Computed values

Calculations on GaAlO3 (Pmn21) with DFT (r2SCAN) yield a heat of formation of -2.56 eV/atom.

With PET-OMat-S (machine-learned potential), we obtain for NbPZr (I4/mmm) a heat of formation of -1.01 eV/atom.

With DFT (r2SCAN), we obtain for K2CdZnP2 (P-6m2) a heat of formation of -0.49 eV/atom.

With hybrid DFT (HSE06), we obtain for Au$_2$V$_3$ (I4/mmm) a heat of formation of -0.08 eV/atom.

With hybrid DFT (HSE06), we obtain for As$_3$GeHg$_2$PSi (P1) a heat of formation of -0.06 eV/atom.

Calculations on ordered Mg$_{0.5}$Hg$_{0.5}$S (I$\bar{4}$2d) with TPSS yield a heat of formation of -0.79 eV/atom.

With rev-vdW-DF2, we obtain for GeZr$_2$ (I4/mcm) a heat of formation of -0.72 eV/atom.

Calculations on Fr$_3$SeTe (P$\bar{6}$) with r²SCAN+rVV10 yield a heat of formation of -1.16 eV/atom.

With SCAN, we obtain for AsAuPt$_6$ (Fm$\bar{3}$m) a heat of formation of 0.02 eV/atom.

Calculations on SiTeS4 (P2/m) with HSE06+D3(BJ) yield a heat of formation of -0.29 eV/atom.

Calculations on AsOSc$_2$ (R$\bar{3}$m) with TM yield a heat of formation of -2.04 eV/atom.

Calculations on RhCu2Al4 (Cmmm) with DFT-PBEsol yield a heat of formation of -0.50 eV/atom.

Calculations on Na4AgI5 (Immm) with PET-MAD-S 1.6 (machine-learned potential) yield a heat of formation of -1.36 eV/atom.

Calculations on ordered Ba$_{0.75}$Ca$_{0.25}$Te (Cmmm) with r²SCAN+D3(BJ) yield a heat of formation of -2.04 eV/atom.

Calculations on RbNaMg2P2 (P4mm) with PET-MAD-S 1.6+D3(BJ) (machine-learned potential) yield a heat of formation of -0.76 eV/atom.

With DFT-PBEsol, we obtain for MgScZn (P$\bar{6}$2m) a heat of formation of -0.22 eV/atom.

Calculations on Co$_2$CuNiZr$_8$ (P422) with DFT-PBEsol yield a heat of formation of -0.26 eV/atom.

With r²SCAN+D3(BJ)-ATM, we obtain for As$_5$B$_2$Ga$_2$In (Imm2) a heat of formation of -0.13 eV/atom.

With hybrid DFT (HSE06), we obtain for SrSn4Se5 (Immm) a heat of formation of -0.75 eV/atom.

With DFT (r2SCAN), we obtain for Au$_4$In$_7$Sb (P$\bar{4}$3m) a heat of formation of -0.27 eV/atom.

Calculations on KPSSe$_2$ (Immm) with DFT (r2SCAN) yield a heat of formation of -0.68 eV/atom.

With hybrid DFT (HSE06), we obtain for As$_2$B$_4$InP$_3$ (I$\bar{4}$m2) a heat of formation of -0.18 eV/atom.

Calculations on Li2ZnGeSe4 (I-42m) with r²SCAN+SOC yield a heat of formation of -0.89 eV/atom.

Calculations on As$_4$Ga$_3$In$_3$Sb$_2$ (P3m1) with DFT (r2SCAN) yield a heat of formation of -0.31 eV/atom.

With DFT (r2SCAN), we obtain for monoclinic Cs3RbHFBr2 (#6) a heat of formation of -1.79 eV/atom.

With DFT (LDA), we obtain for Al$_2$MoTi$_3$ (P4/mmm) (remark: doubtful: it includes the strain energy of another functional's geometry) a heat of formation of -0.37 eV/atom.

Calculations on Cu$_3$GaO$_6$Y$_2$ (C2/m) with MACE-MPA-0 (machine-learned potential) yield a heat of formation of -2.10 eV/atom.

With LAK, we obtain for BCNa (P6$_3$/mmc) a heat of formation of -0.16 eV/atom.

Calculations on ordered CdSe$_{0.5}$Te$_{0.5}$ (P4/nmm) with WC yield a heat of formation of -0.35 eV/atom.

With PET-MAD-S 1.6+D3(BJ) (machine-learned potential), we obtain for ClF$_3$PdRb$_2$ (Amm2) a heat of formation of -2.23 eV/atom.

Calculations on BiNaO$_6$Sc$_2$ (R3) with r²SCAN+D3(BJ)-ATM yield a heat of formation of -2.56 eV/atom.

With DFT (r2SCAN), we obtain for stannite-type CuMn2InSe4 (I-42m) a heat of formation of -0.76 eV/atom.